We ran HSE06 on N1 Ti4 (Pm-3m) and found that its B_0 is 175 GPa.
When Fe4 Mo1 (P-1) is calculated with r2SCAN (remark: doubtful), the B_0 is 197 GPa.
We ran rVV10 on ordered HfS0.75SeTe0.25 (P3m1) and found that its B_0 is 36 GPa.
We ran PBEsol on Ti4AlC2S (P-6m2) and found that its B_0 is 163 GPa.
We ran r2SCAN on Co3NiSiGe (Pmn21) (remark: doubtful) and found that its B_0 is 203 GPa.
We ran PBEsol on Li1 Mg1 N3 Si1 Sr1 (C2/m) and found that its B_0 is 104 GPa.
When Li2ZnSiSeSTe2 (P1) is calculated with PET-MAD-S 1.6+D3(BJ) (machine-learned potential), the B_0 is 40 GPa.
We ran MACE-MPA-0 (machine-learned potential) on Ba2Y2O5 (C2/m) and found that its B_0 is 97 GPa.
We ran PET-OMAD-S (machine-learned potential) on Mg2SnSiAs4 (I-4) and found that its B_0 is 54 GPa.
When Cu1 Ni1 S4 (C2/c) is calculated with rVV10, the B_0 is 39 GPa.
When ordered Rb0.5K0.5CdAs (P-3m1) is calculated with MACE-MPA-0 (machine-learned potential), the B_0 is 27 GPa.
We ran MEAM (force field) on Co1 Fe2 (P-3m1) and found that its B_0 is 197 GPa.
We ran PBEsol on PdNi2Sn4 (R-3m) and found that its B_0 is 113 GPa.
We ran PBEsol on Co1 Ru3 V4 (P4/mmm) and found that its B_0 is 261 GPa.
When Ag3 Al2 Ga1 S6 (P31m) is calculated with r2SCAN, the B_0 is 80 GPa.
When Co1 H3 Lu1 (Cmcm) is calculated with PBEsol, the B_0 is 126 GPa.